DFT results

| compound | symmetry | case | theory | remark | E_form [eV] |
|---|---|---|---|---|---|
| rhombohedral AlBNP | R3m | P_i⁰, 28-atom cell, chemical potentials of the pure elements | PET-OMat-S+D3(BJ) (machine-learned potential) | - | 5.06 |
| cubic Li15Si4 | I-43d | V_Li⁰ (13-fold site), lithium-rich, 38 atoms/cell | DFT (PBEsol) | - | 1.33 |
| thiospinel Co2ZnS4 | - | F_i⁰, 28-atom cell, chemical potentials of the pure elements | DFT (PBEsol) | - | 0.08 |
| tetragonal ordered Ge0.75Sn0.25 | P-4m2 | Sn_i⁰, germanium-rich, 32 atoms/cell | DFT (PBEsol) | doubtful: a label or description may not fit the structure that was computed | 2.41 |